Calculated properties

## porous organosilicate glass (SiCOH) with two methyl groups to three Si (modelled as Si27C18O45H54), reaction Si-CH3 + CH3OH → Si-OCH3 + CH4 of one molecule with one Si-CH3 bond, at one 1.84 Å bond picked for a low transition state, with the attacked Si bonded to 3 O and 1 C, and the leaving C to 3 H and 1 Si at angles of 110°, 111° and 111° to the bond, at the transition state
r²SCAN+rVV10 results
remark: the glass is a bond-switching model
imaginary wavenumber with the rest of the glass held still: 1083 cm-1
distance from the attacked Si to the leaving C: 2.16 Å
distance from the attacked Si to the molecule's O: 1.79 Å
distance from the molecule's O to the transferred H: 1.12 Å
distance from the leaving C to the transferred H: 1.50 Å

## fluorinated anatase TiO2(101), with 5.2 terminal F and 5.2 bridging F per nm², after adsorbing 6.9 HF per nm², 1.16 nm² cell
r²SCAN+rVV10 results
remark: a rebuilt layer, which a real surface needn't reach; from a provisional projection
mean ICOHP of the intact back bonds to F, O before the modification (surface Ti bonded to 1 F of the added atoms): -4.16 eV
mean ICOHP of the intact back bonds to F, O after the modification (surface Ti bonded to 1 F of the added atoms): -4.43 eV

## Ti (titanium) (P6₃/mmc), interstitial N atom at a prismatic edge dislocation with b = 1/3⟨11-20⟩, dislocation with 1/3⟨11-20⟩ Burgers vector on the (1-100) slip plane, line sense along [0001], supercell length 9.2 Å per defect along the line
RPBE on PBEsol geometries results
remark: the same calculation in r2SCAN missed its lab check in other metals
binding energy to the dislocation (positive if they attract): 0.09 eV

## pristine Mo(110), gain peak (mostly the antisymmetric deformation of CH3 bonded to three Mo) in the infrared difference spectrum (after less before, reacting groups only, field normal to the surface, 20 cm-1 line width) of the step OMe* → O* + CH3* (earlier: OMe is adsorbed alone), lateral cell size 1.1 nm²
r²SCAN+rVV10 results
remark: not checked against measurements; the product may have lower forms
infrared intensity gained (per cell, as that of one line of the same height): 5.7 km/mol

## monoclinic ZrO2 (P21/c), Se on O's site, on the O site with 3 Zr neighbours at a mean 2.09 Å, net spin 1 μB at charge +1 and 0 μB at charge 0
DD-r²SCAN results
remark: it has rearranged away from the named sites; one charge is never the lowest (negative U); such values missed their lab check
vertical emission energy if radiative (electron capture at charge +1): 2.41 eV
vertical photoionization energy (electron release from charge 0): 4.68 eV

## the aqueous oxidation of the Si-Si bond of Si(OH)3-Si(GeH3)3 (a cluster model of SiGe) by HO2⁻, 3 further explicit waters, etchant at 1 mol/L, multistep oxidation
PBE0-D3(BJ)/SMD//B3LYP-D4 results
remark: this method missed its lab check
Gibbs energy of the reactant complex relative to the separated reactants (25 °C): -22.6 kJ/mol
Gibbs energy of the first transition state relative to the separated reactants (Si-O forms, 25 °C): 25.2 kJ/mol
Gibbs energy of the intermediate relative to the separated reactants (adduct, 25 °C): 4.7 kJ/mol
Gibbs energy of the second transition state relative to the separated reactants (Si-O forms, Si-Si breaks, O-O breaks and 2 H transfers, 25 °C): 19.3 kJ/mol
Gibbs energy of the product complex relative to the separated reactants (25 °C): -506.7 kJ/mol

## HfZrO₄ (HZO) (Pc), Sb_Hf center, total magnetization (μB): 1 for q = -4, 0 for q = -5
HSE06 results
remark: one charge is never the lowest (negative U); the same atoms are lower as another defect; an unsure charge correction
transition level above valence band (-4/-5): 4.85 eV
transition level below conduction band (-4/-5): 0.77 eV

## Ir at the Cu/β-Si₃N₄ coincidence phase boundary, (111) plane of Cu against (0001) plane of β-Si₃N₄, one solute per 0.50 nm² of interface, lattice-matched at 9:1 surface cells with a 0° twist, mismatch strain of -0.3% and -0.3% taken up by Si₃N₄
r²SCAN results
remark: not checked against measurements; an idealized interface, with no sites tried inside the Si3N4; the conductor would break within itself first; the fracture surfaces are metastable; includes a transfer of charge that parted faces wouldn't have
free-surface segregation energy from a substitutional site in bulk Cu (negative if bound) (solute on the Si3N4 fracture surface): 1.20 eV

## bare β-Si3N4(0001), surface Si atom (bonded to 3 N, and to C of the adsorbate; 0.2 Å below the adsorbate-free surface's top heavy atom; one of 2 alike) beside reacted GaEt3 (split into C2H5Ga (on N) and 2 × C2H5 (on Si)), coverage 0.67 per nm²
PBEsol ΔSCF on r²SCAN+rVV10 geometries results
remark: its lab check passed, but had no case like this; the surface is metastable, as it has a lower form; other products may be lower
core-level Si 2p3/2 binding energy (from the vacuum level of the adsorbate-free surface, calibrated to one measured line): 106.59 eV
core-level Si 2p3/2 binding-energy shift (relative to the substrate's own line): -0.14 eV

## glassy GeSe, reaction Ge-Se + NH3 → Ge-NH2 + H-Se of one molecule with one Ge-Se bond, attack on Ge bonded to 2 Se and 2 Ge at one representative 2.4 Å bond, leaving Se bonded to 2 Ge, 94° bond angle at that Se
r²SCAN on r²SCAN+rVV10 geometries results
remark: barely checked against measurements; a learned potential made the glass; other bonds change too; probably about 0.2 eV too low, to judge by coupled cluster on molecules; a higher saddle may lie on the way
transition-state energy (relative to the free gas and the empty glass): 1.99 eV
activation barrier (from the molecule's lowest state beside the bond): 1.44 eV

## bare Ru(0001) surface, C atom (bonded to 4 C; C-C 1.52 to 1.55 Å) of intact adsorbed 2,2,6,6-tetramethyl-3,5-heptanedione (enol), 0.63 nm⁻² coverage
r²SCAN+rVV10 results
height above the adsorbate-free surface's top heavy atom: 3.2 Å

## W (tungsten) (Pm-3n), Ca diffusing by the vacancy mechanism, on the W sublattice, in a pair with one W vacancy
PBEsol on r²SCAN geometries results
remark: the same calculation in r2SCAN missed its lab check on differences between solutes
activation energy of diffusion with equilibrium vacancies: 5.78 eV
activation energy of diffusion at a fixed vacancy concentration: 2.03 eV

## an extra K atom in amorphous HfO2, Fermi level at mid-gap
HSE06 on r²SCAN geometries results
remark: not checked against measurements; a learned potential made the glass
most stable charge state: 1 e

## zinc-blende indium(III) phosphide, Ru_In center, total magnetization (μB): 0 for q = +1, 1 for q = 0
DD-r²SCAN results
remark: such values missed their lab check
relaxation energy (charge +1, from the geometry of charge 0): 0.19 eV
Huang Rhys factor (charge +1, from the geometry of charge 0): 11
effective phonon energy (charge +1, along the +1/0 configuration coordinate): 15 meV
relaxation energy (charge 0, from the geometry of charge +1): 0.19 eV
Huang Rhys factor (charge 0, from the geometry of charge +1): 11
effective phonon energy (charge 0, along the +1/0 configuration coordinate): 15 meV

## amorphous oxide with a metal composition of In:Ga:Zn = 2:1:3, O atom (bonded to 2 Ga and 1 Zn at 1.83 to 2.14 Å), defect-free quenched configuration #3
LAK on r²SCAN geometries results
remark: such values missed their lab check; a learned potential made the glass
quadrupole coupling C_Q of ¹⁷O: 3.12 MHz

## (2×1) Si(100) with F on every dimer atom, one each, etch step (*Si)SiF3 + Cl(g) → *Si• + SiClF3(g) (Cl• breaking the last Si-Si back bond; once the site has reacted with 2 F2), lateral cell area of 1.18 nm²
HSE06-D3(BJ)//r²SCAN+rVV10 with a CCSD(T) cluster correction results
remark: not checked against measurements; its electronic state is in doubt; without the halogen atom's spin-orbit coupling
reaction energy (from the separated reactants to the adsorbed products, before desorption): -2.77 eV